DFT results

| crystal | symmetry | system | method | remark | result |
|---|---|---|---|---|---|
| theta-alumina | - | hafnium substituting for aluminum adjacent to a vacancy on the aluminum sublattice, charge 0, spin 1, on the Al site with 4 O at a mean 1.77 Å and the Al site with 4 O at a mean 1.77 Å, about Cs symmetry, nucleus: Al with 4 O at 1.75 to 1.79 Å, 3.17 Å from the atom with the most spin, mean of 2 alike | r2SCAN on HSE06 geometries | the ground state is unsure | quadrupole coupling eQVzz/h of ²⁷Al 4.57 MHz; net spin on the atom (in its Voronoi cell) -0.001 electrons |
| wurtzite AlN | P63mc | Mn on Al's site, charge +1, spin 3/2, about Cs symmetry, nucleus: Al with 4 N at 1.87 to 1.93 Å, 3.15 Å from the atom with the most spin, mean of 2 alike | HSE06 | - | quadrupole coupling eQVzz/h of ²⁷Al 4.40 MHz; field-gradient asymmetry η 0.56; net spin on the atom (in its Voronoi cell) 0.009 electrons; net s spin on the atom (in its PAW sphere) 0.003 electrons; net p spin on the atom (in its PAW sphere) 0.004 electrons |